First-principles data

Crystal  Space group  System  Theory  Remark  Result
conversion of surface-bound cyclo[CH(O)CH₂CH₂CHCHCH₂CH₂CH] to cyclo[CCH₂CH₂CH(O)CHCH₂CH₂CH] by O adatoms, with OH* as co-product, on Ru(0001)  -  -  harmonic transition-state theory on RPBE//rev-vdW-DF2  -  log10 of the forward rate constant in s⁻¹ (200 °C, per site at unit coverages) 0.9; log10 of the forward rate constant in s⁻¹ (300 °C, per site at unit coverages) 3.1; log10 of the forward rate constant in s⁻¹ (400 °C, per site at unit coverages) 4.6; log10 of the backward rate constant in s⁻¹ (300 °C, per site at unit coverages) 5.1
(-111)-oriented monoclinic HfO₂ after surface hydroxylation (2.3 × 10¹⁴ terminal and 2.3 × 10¹⁴ bridging OH groups/cm²)  -  surface Hf atom (bonded to 6 O, and to N of the adsorbate; 1.9 Å below the adsorbate-free surface's top heavy atom) beside the adsorbed product of the step OH* + aniline → NHPh* + H2O, areal coverage of 0.76 per square nanometer  HSE06 ΔSCF on r2SCAN+rVV10 geometries  its lab check passed, but had no case like this; the product may have lower forms; less sure for a transition metal in a compound  core-level Hf 4f7/2 binding-energy shift (relative to the substrate's own line) -0.31 eV
model SiOCH: methylated a-SiO₂, 2.8 Si-CH₃ nm⁻², 1.4 OH nm⁻²  -  reaction O-H* + Ru(tmm)(CO)3 → O-Ru(CO)3(tmm·H)* (Ru(tmm)(CO)3 = tricarbonyl(trimethylenemethane)ruthenium) at a full inhibitor layer of benzoic acid (bound by PhCOOH + OH* → C7H5O2* + H2O; 0.7 per nm²), in-plane cell area 1.45 nm², pressure of the gas 10 Pa  transition-state theory on rev-vdW-DF2//r2SCAN+rVV10  not checked against measurements; one patch of a glass that a learned potential made; the slab may have a lower form; with estimated vibrations  log10 of the rate constant of the reaction from the adsorbed state in s⁻¹ (250 °C) -4.9
InGaZnO4  P2/m  vacancy of Zn next to a vacancy of Zn, Ga and Zn ordered in rows, charge -1, spin 1/2, about C1 symmetry, nucleus: In with 6 O at 2.08 to 2.27 Å, 2.27 Å from the atom with the most spin  r2SCAN on HSE06 geometries  the isotropic part lacks core polarization  isotropic ¹¹⁵In hyperfine coupling a -61.2 MHz; axial ¹¹⁵In hyperfine coupling b (A∥ = a + 2b) 2.02 MHz